DFT results

HgAg$_{2}$GeS$_{4}$ (Pc), pair: Ag Hg; PET-MAD, in a cluster expansion on structures that the potential relaxed and DFT didn't; disordering temperature by a learned potential's cluster expansion 350 K; temperature of full disorder by a learned potential's cluster expansion 640 K; share of antisites at 1000 K by a learned potential's cluster expansion 63.4 %; ordering energy by a learned potential's cluster expansion 13 meV per atom
Cd$_{3}$Te$_{2}$S (Cc), pair: S Te; PET-MAD, in a cluster expansion on structures that the potential relaxed and DFT didn't; disordering temperature by a learned potential's cluster expansion 170 K; temperature of full disorder by a learned potential's cluster expansion 170 K; share of antisites at 1000 K by a learned potential's cluster expansion 66.7 %; ordering energy by a learned potential's cluster expansion 7 meV per atom
MgAg$_{2}$GeSe$_{4}$ (I$\bar{4}$), pair: Ag Mg; PET-MAD, in a cluster expansion on structures that the potential relaxed and DFT didn't; disordering temperature by a learned potential's cluster expansion 680 K; temperature of full disorder by a learned potential's cluster expansion 2280 K; share of antisites at 1000 K by a learned potential's cluster expansion 54.3 %; ordering energy by a learned potential's cluster expansion 23 meV per atom